{"formula": "In2AgSbTe2", "sg": "Cm, No. 8", "case": "Pb incorporated on the In sublattice (Pb_{In}), site fraction 1/12", "xc": "MS-B86bl", "theoretical gap between filled and empty levels [eV]": 0.000}